DFT results

## Cd2Mg2S3Te in Pm
PET-MAD-S 1.6 (machine-learned potential) results
mean atomic volume: 26.3 Å³ per atom